DFT results

| Formula | Symmetry | System | Functional | Atomic volume [Å³ per atom] |
|---|---|---|---|---|
| GaB3N2P2 | P3m1 | - | PET-OMat-S (machine-learned potential) | 10.3 |
| Mo2SSe2Te | P3m1 | P3m1 configuration, 31% heteroatomic pairs | r²SCAN+D3(BJ) | 20.9 |
| In2PAs | P-4m2 | - | PET-MAD-S 1.6+D3(BJ) (machine-learned potential) | 26.7 |
| In2Cd3SnO8 | Cm | - | PBEsol | 14.3 |
| Cu3NiPt | R3m | (0001) biaxial strain, ε = +3% | EAM (force field) | 12.6 |
| NiAs-type BiNi | - | under uniaxial strain of +1% in the [0001] direction | PBEsol | 18.9 |
| LaTiTaNbO8 | P2 | - | r2SCAN | 12.7 |
| CdPbS2 | P3m1 | - | PBE+U | 30.8 |